{"compound": "amorphous HfO2 with 6.7 OH per nm²", "system": "reaction O-H* + HfCl4 → O-HfCl3* + HCl at a full inhibitor layer of hexanethiol (bound by HexSH + OH* → C6H13S* + H2O; 4.2 per nm²), less one molecule per cell,, 1.19 nm² cell", "method": "rev-vdW-DF2//r2SCAN+rVV10", "remark": "not checked against measurements; a higher saddle may lie on the way; an unconfirmed saddle; one patch of a glass that a learned potential made", "apparent activation energy relative to the separated reactants [eV]": -0.89, "energy barrier with respect to the adsorbed state [eV]": 0.59, "change in transition-state energy on inhibition, inhibited minus uninhibited, most favourable site on each surface [eV]": 0.42}
{"compound": "NiAl", "space_group": "Pm-3m, cubic", "system": "migration of the nickel vacancy, self-diffusion", "method": "PBEsol on r2SCAN geometries", "remark": "not checked against measurements; an upper bound; activation energies built on it missed their lab check", "migration barrier in all three dimensions [eV]": 2.67}
{"compound": "amorphous 2:1:2 indium-gallium-zinc oxide", "system": "O atom (of those within 4 Å) whose 1s level changes most at an O vacancy (charge 0)", "method": "LAK ΔSCF on r2SCAN geometries", "remark": "not checked against measurements; a learned potential made the glass; some sites may ionize in a larger cell", "O 1s core-level shift (CLS) averaged over 16 sites and referenced to the mean O binding energy in the defect-free film [eV]": 0.00, "lowest of 16 site-resolved oxygen 1s binding-energy shifts, with the oxygen mean in the defect-free film taken as zero [eV]": -0.52, "XPS binding-energy shift of O 1s from the oxygen average in the defect-free film (highest value among 16 sites) [eV]": 0.48, "1σ spread of the O 1s core-level binding-energy shift over 16 sites [eV]": 0.27, "O 1s core-level shift (CLS) from the mean O 1s binding energy of the defect-free film, averaged over the 4 sites with 2 Ga and 1 Zn nearest neighbours [eV]": 0.14, "O 1s core-level shift (CLS) from the mean O 1s binding energy of the defect-free film, averaged over the 4 sites with 2 In and 2 Zn nearest neighbours [eV]": 0.04}
{"compound": "aqueous-phase [NiF(H₂O)₅]+", "system": "octahedral, triplet", "method": "B3LYP-D4/C-PCM with no outer waters", "max. harmonic vib. freq. [cm^-1]": 3827}
{"compound": "low-density amorphous structure of InGaZnO₄ at 5.53 grams per cubic centimetre", "system": "O atom (bonded to 1 Ga and 2 Zn; 2.82 Å from the defect) at an O vacancy holding two H (charge 0; as two H on metals; the missing O was bonded to 1 Ga and 2 Zn; nearest metals Zn at 1.7 Å, Ga at 2.2 Å, Zn at 2.6 Å, Zn at 3.3 Å and Ga at 3.7 Å)", "method": "r2SCAN meta-GGA", "remark": "such values missed their lab check; a learned potential made the glass; includes a lasting rearrangement of the glass", "¹⁷O quadrupolar coupling constant C_Q [MHz]": 3.78, "quadrupolar asymmetry": 0.29}
{"compound": "(101) surface of α-cristobalite SiO₂ with a single-silanol density of 4.9 nm⁻²", "system": "O atom (in Cl3H3HfO4Ta; bonded to H, Ta and Hf) of the adsorbed product of the step Ta-O-H* + HfCl4 → Ta-O-HfCl3* + HCl (earlier: TaCl5 binds at O-H and loses Cl as HCl, then H2O replaces the grafted group's Cl with OH, releasing HCl (four times)), coverage 0.61 per nm²", "method": "r2SCAN ΔSCF on r2SCAN+rVV10 geometries", "remark": "not checked against measurements; the product may have lower forms", "O 1s core-level shift with respect to O bound to 2 H atoms in gaseous H₂O [eV]": -1.65, "initial-state contribution to the oxygen 1s chemical shift from oxygen with 2 bonded hydrogen neighbours in H₂O vapour [eV]": 1.09, "final-state contribution to the O 1s core-level shift relative to O bonded to 2 H in gas-phase H₂O [eV]": -2.74}
{"compound": "Sn at the coincidence interface of Cu(111) with N-terminated TiN(111)", "system": "most stable site, one solute atom per 0.66 nm², matched at 4:3 surface cells, rotated by 30°, TiN strained by -2.4% and -2.4%", "method": "r2SCAN meta-GGA", "remark": "an idealized interface, with no sites tried inside the TiN", "distance from the Sn solute to the nearest Cu atom [angstrom]": 2.60, "QTAIM charge of the Sn solute [e]": 0.37, "site volume of the Sn solute from Voronoi tessellation [Å3]": 12.7}
{"compound": "a Si dangling bond (backed by three O) near the interface of SiO2 on Si(001) (model 2)", "system": "2.6 Å into the amorphous SiO2 from interface 1, total charge 0, reaction: Si-H + H2O → Si-OH + H2", "method": "HISS", "remark": "one path at one site in one model; not checked against measurements", "forward activation energy [eV]": 1.94}
{"compound": "cubic AlP", "system": "F_P, charge +2, F relaxed off the site, no free-carrier scattering, 1e20 defects/cm³", "method": "r2SCAN + T-matrix and Boltzmann transport", "remark": "this method missed its lab check on dopants that give free carriers; the defect's scattering is probably a little low", "average inverse phonon lifetime due to defects at 1 THz [ns⁻¹]": 0.40, "average inverse phonon lifetime due to defects at 1.5 THz [ns⁻¹]": 2.4, "average inverse phonon lifetime due to defects at 2 THz [ns⁻¹]": 10, "average inverse phonon lifetime due to defects at 3 THz [ns⁻¹]": 100, "average inverse phonon lifetime due to defects at 4 THz [ns⁻¹]": 140, "average inverse phonon lifetime due to defects at 6 THz [ns⁻¹]": 130}
{"compound": "tin at the Σ3 (110) twist boundary in body-centered cubic molybdenum", "system": "most stable site, one solute atom per 0.84 nm²", "method": "r2SCAN meta-GGA", "distance from the Sn solute to the nearest Mo atom [angstrom]": 2.75, "QTAIM charge of the Sn solute [e]": -0.24, "site volume of the Sn solute from Voronoi tessellation [Å3]": 16.8}
{"compound": "wurtzite GaN doped with 12.5% Sc on the cation sites", "system": "stress-free, one quasi-random Ga42Sc6N48 cell, single domain", "method": "r2SCAN+rVV10", "remark": "not checked against measurements", "piezoelectric coefficient e33 [C m⁻²]": 1.08, "piezoelectric coefficient e31 [C m⁻²]": -0.48, "piezoelectric coefficient e15 [C m⁻²]": -0.30, "e31,f piezoelectric coefficient of a substrate-clamped film [C m⁻²]": -0.85}
{"compound": "beryllium-doped Hf₀.₅Zr₀.₅O₂ in the polar Pca2_1 phase, Be on 3.12% of cation sites with compensating V_O on 1.56% of O sites", "system": "(001) film at -2% biaxial strain, one quasi-random Zr16Hf15BeO63 cell", "method": "r2SCAN+rVV10", "remark": "not checked against measurements", "εr^S (static, mean)": 21.4, "out-of-plane static relative permittivity of the film, strain-clamped": 23.8, "direction-averaged optical permittivity": 4.83, "static dielectric constant along the long a axis at fixed strain": 18.3, "low-frequency dielectric constant along [010], clamped cell": 22.1, "κ along the polar axis c (static, fixed strain)": 23.8}
{"compound": "one Se atom on free-standing monolayer h-BN with a divacancy", "method": "transition-state theory on RPBE-D3(0) on r2SCAN+rVV10 geometries", "remark": "not checked against measurements; bonds of the sheet break open; only between two bound sites, not for getting free; leaving the opening costs more; rough, by a factor of ten or more; no tunnelling", "log₁₀(k/s⁻¹) for through-sheet barrier crossing from the landing site at 25 °C": 4.3, "log₁₀(k/s⁻¹) for through-sheet barrier crossing from the landing site at 400 °C": 8.9}
{"compound": "Mg–Cu pair (neutral atoms, isolated)", "system": "lowest electronic state found, relative to the separate atoms", "method": "scalar-relativistic ωB97M-V", "remark": "not checked against measurements", "interaction potential at an internuclear distance of 0.15 Å [eV]": 11622.4, "interaction potential at an internuclear distance of 0.2 Å [eV]": 6662.9, "interaction potential at an internuclear distance of 0.25 Å [eV]": 4254.7, "interaction potential at an internuclear distance of 0.3 Å [eV]": 2785.0, "interaction potential at an internuclear distance of 0.35 Å [eV]": 1876.8, "interaction potential at an internuclear distance of 0.4 Å [eV]": 1308.4}
{"compound": "amorphous Si₃N₄ with surface densities of 4.3 NH₂ and 4.3 NH per nm²", "system": "reaction N-H* + HfI4 → N-HfI3* + HI at a full inhibitor layer of acetic acid (bound by AcOH + NH2* → C2H3O2* + NH3; 4.3 per nm²), 1.16 nm² cell, gas at 10 Pa", "method": "transition-state theory on HSE06-D3(BJ)//r2SCAN+rVV10", "remark": "not checked against measurements; its edge-sharing tetrahedra may be unusually reactive; one patch of a glass that a learned potential made; the slab has a lower form; with estimated vibrations", "log10 of the site-normalised net rate (s⁻¹) at 150 °C, parallel reactions not considered": -6.8, "log10 of the site-normalised net rate (s⁻¹) at 250 °C, parallel reactions not considered": -3.1, "log10 of the site-normalised net rate (s⁻¹) at 350 °C, parallel reactions not considered": -2.5}
{"compound": "Ru", "space_group": "P6₃/mmc, hexagonal", "system": "substrate-free layer, 0.85 nm thick, parallel to the (0001) plane, 4 atomic layers, 300 K, current along [11-20]", "method": "r2SCAN meta-GGA", "remark": "not checked against measurements", "width-normalized ballistic conductance at ΔEF = -0.2 eV [G₀/nm]": 19.7, "width-normalized ballistic conductance at ΔEF = -0.1 eV [G₀/nm]": 19.5, "width-normalized ballistic conductance at ΔEF = +0.1 eV [G₀/nm]": 19.3, "width-normalized ballistic conductance at ΔEF = +0.2 eV [G₀/nm]": 17.5}
{"compound": "gaseous TaO2", "system": "name: tantalum dioxide", "method": "ωB97X-D3(BJ)", "center–ligand internuclear distance R(Ta–O) [angstrom]": 1.719, "O–Ta–O interatomic angle [deg]": 107}
{"compound": "amorphous In-Ga-Zn oxide (In:Ga:Zn = 1:1:2)", "system": "O atom (bonded to 2 In and 2 Zn at 2.01 to 2.12 Å), defect-free, quenched sample 6", "method": "r2SCAN meta-GGA", "remark": "such values missed their lab check; a learned potential made the glass", "¹⁷O quadrupolar coupling constant C_Q [MHz]": 2.05, "quadrupolar asymmetry": 0.72}
{"compound": "pristine Cu₂O(111)", "system": "ordered monolayer of the amine C10H6F17N (R-NH2 → RNH2*, R = 1H,1H,2H,2H-perfluorodecyl), 3.23 molecules per nm², 1 per cell", "method": "rev-vdW-DF2", "remark": "not checked against measurements; a non-stoichiometric surface may be more stable; includes a rearrangement of the surface", "ΔE_rxn per molecule (vs uncoated surface + gas, negative if favourable) [eV]": -2.30, "energy change per unit area on reaction of the gas with the uncoated surface (negative if energy is released) [eV/nm²]": -7.4}
{"compound": "Ge(100)-(2×1), with one Cl on each dimer atom", "system": "etch step (*Ge)2(*GeCl)GeCl + H2O(g) + H2O(g) → (*Ge)2(*GeCl)Ge(OH) + HCl(g) + H2O(g) (H2O replacing Cl, with a second H2O as the proton's relay), 1.28 nm² cell", "method": "transition-state theory on rev-vdW-DF2//r2SCAN+rVV10", "remark": "r2SCAN+rVV10 missed its lab check on barriers; a higher saddle may lie on the way; a lower path may exist; the products lie above the transition state; the saddle may be that of another motion", "decadic logarithm of the barrier-crossing rate constant in s⁻¹ from the adsorbed state at 25 °C": -2.6, "decadic logarithm of the barrier-crossing rate constant in s⁻¹ from the adsorbed state at 250 °C": 3.3, "decadic logarithm of the barrier-crossing rate constant in s⁻¹ from the adsorbed state at 600 °C": 6.4}
{"compound": "bare TiN(100)", "system": "surface Ti atom (bonded to 5 N, and to O of the adsorbate; 0.2 Å above the adsorbate-free surface's top heavy atom) beside intact adsorbed acetone, coverage 0.86 per nm²", "method": "r2SCAN ΔSCF on r2SCAN+rVV10 geometries", "remark": "its lab check passed, but had no case like this; its calibration, in a metal, may not carry over", "Ti 2p3/2 BE (vs. EF, one-point calibration to experiment) [eV]": 455.52}
{"compound": "O_Te defect in a free-standing 2H-WTe₂ monolayer", "method": "HSE06 hybrid DFT", "remark": "not checked against measurements", "formation enthalpy of the neutral defect with respect to O₂(g) and Te(s) [eV]": -1.67}
{"compound": "a-In-Ga-O (cation ratio In:Ga = 3:1)", "system": "In atom (bonded to 6 O; 3.58 Å from the defect) at interstitial H (charge +1; as a hydroxyl; nearest metals In at 2.7 Å, In at 2.8 Å, In at 2.8 Å, In at 3.0 Å and In at 3.0 Å)", "method": "r2SCAN meta-GGA", "remark": "such values missed their lab check, which had only other elements; a learned potential made the glass; includes a lasting rearrangement of the glass; the sign means little, as η is near 1", "C_Q (e²qQ/h) of ¹¹⁵In [MHz]": 204, "quadrupolar asymmetry": 0.91}
{"compound": "amorphous 1:3:2 indium-gallium-zinc oxide", "system": "O atom (neighbours Ga at 1.79 Å (which has 4 O), Ga at 1.83 Å (3 O), Zn at 2.46 Å (5 O); 3.4 Å from the defect) at an O vacancy (charge +1; the missing O was bonded to 2 Ga and 1 Zn; nearest metals Ga at 1.8 Å, Ga at 1.9 Å, Zn at 2.7 Å, Ga at 3.5 Å and Zn at 3.6 Å)", "method": "HSE06 on r2SCAN geometries", "remark": "a learned potential made the glass; this form is never the stable one in HSE06", "s contribution to the local spin moment in the PAW sphere [electrons]": 0.003, "spin-up minus spin-down p occupancy of the atom's PAW sphere [electrons]": 0.059}
{"compound": "AlH₃I on Al-terminated θ-CuAl₂(001)", "method": "RPBE//rev-vdW-DF2", "remark": "the same calculation in rev-vdW-DF2 missed its lab check", "formation energy relative to Al(s), HI(g) and H₂(g) [eV]": -1.74}
{"compound": "zinc-blende GaP", "space_group": "F-43m", "system": "interstitial H, in its lowest form at each charge", "method": "DD-r2SCAN", "remark": "not checked against measurements", "relaxation volume of the defect with charge -1, electron chemical potential at the VBM [Å3]": 2.5, "relaxation volume in charge state -1 with the Fermi level at the conduction band minimum [Å3]": 5.3, "slope of defect formation energy vs. (001) biaxial tensile strain, charge state -1, Fermi level at VBM [meV/%]": -16, "strain sensitivity of the defect formation energy under [110] uniaxial tensile stress, signed minimum over orientations (q = -1, Fermi level at VBM) [meV/%]": -15, "max ∂E_form/∂ε for [110] uniaxial stress, tension positive, maximum taken over orientations, charge state q = -1, εF = VBM [meV/%]": 0}
{"compound": "Al3Sc", "space_group": "Pm-3m", "system": "dissolved Ag, rich limits set by the pure elements or spontaneous vacancies, ignoring other compounds", "method": "RPBE on r2SCAN geometries", "remark": "the same calculation in r2SCAN missed its lab check", "activation energy for Al-vacancy-mediated diffusion at equilibrium under Al-rich conditions, referenced to the most stable site [eV]": 2.36, "activation energy for Al-vacancy-mediated diffusion at equilibrium under Sc-rich conditions, referenced to the most stable site [eV]": 1.78}
{"compound": "bare AlN(10-10)", "system": "band of the rock of CH3 bonded to Si (the 3rd highest in wavenumber of 3 such; one mode per cell) at the reacting site after the step SiMe3(NMe2) → SiMe3* + NMe2*, 0.9 nm² cell", "method": "DFT (PBEsol)", "remark": "not checked against measurements; the product may have lower forms", "out-of-plane IR intensity per cell [km/mol]": 0.0}
{"compound": "alpha-GaN", "system": "(F_N–Hᵢ) defect complex, charge +1, C1 symmetry, atom: the defect's H, with 2 Ga and 1 F as neighbours", "method": "r2SCAN meta-GGA", "Einstein frequency along the stiffest axis (all other atoms fixed) [cm^-1]": 1882, "Einstein wavenumber along the intermediate principal axis (all other atoms fixed) [cm^-1]": 1020, "Einstein-oscillator wavenumber ν̃_E for one atom vibrating along its axis of smallest force constant in an otherwise rigid lattice [cm^-1]": 754}
{"compound": "the gas-phase dissociative ionization e⁻ + CH3Br → CH3 + Br⁺ + 2 e⁻", "method": "CCSD(T)//ωB97X-D3(BJ)", "Eth (thermochemical, 0 K) [eV]": 14.57}
{"compound": "reaction 2 Ni(CH2CHCH2)Cp(g) + SiCl4(g) + 8/5 H2(g) → Ni2Si(s) + 16/5 CpH(g) + 4 HCl(g)", "method": "optB88-vdW//rev-vdW-DF2", "remark": "this method missed its lab check, putting depositions too far uphill", "ΔEel for the reaction [eV]": 1.19, "Gibbs reaction energy at 200 °C, all gases at 1 bar each [eV]": -0.79, "Gibbs reaction energy at 300 °C, all gases at 1 bar each [eV]": -1.17, "Gibbs reaction energy at 400 °C, all gases at 1 bar each [eV]": -1.55}
{"compound": "reaction Rh(MeCp)(chd)* + O* → Rh(cyclo[C(CH2)CHCHCHCH])(chd)* + OH* on Rh(211)", "system": "chd: 1,3-cyclohexadiene", "method": "r2SCAN+rVV10//rev-vdW-DF2", "remark": "this method puts whole depositions too far uphill; a bond is so stretched that an adsorbate may be little more than its pieces; the slab's lower magnetic state isn't used", "reaction energy with each species adsorbed separately [eV]": -1.92}